Calculated properties

PET-OMAD-S (machine-learned potential) gives B$_2$NP [#156] a formation energy per atom of -0.35 eV/atom. optB88-vdW predicts that CsCl-type CaHg [Pm-3m] has a formation energy per atom of -0.60 eV/atom. In the lab, it shows a formation enthalpy of -114 kJ/mol (298 K, Knudsen effusion mass spectrometry). DFT (PBE) predicts that Cs4I3Br [Im-3m] has a formation energy per atom of -2.00 eV/atom. r2SCAN meta-GGA predicts that Hg$_2$ZnS$_3$ [#156] (remark: doubtful) has a formation energy per atom of -0.42 eV/atom. r2SCAN+SOC gives A15 Nb$_3$Ga a formation energy per atom of -0.24 eV/atom. DFT (PBEsol) predicts that SbAl3As4 [P-43m] has a formation energy per atom of -0.14 eV/atom. DFT (PBE) gives CaCd$_2$Sb$_2$ [#164] a formation energy per atom of -0.47 eV/atom. DFT (PBEsol) predicts that PdAuCu$_6$ [#225] has a formation energy per atom of -0.08 eV/atom.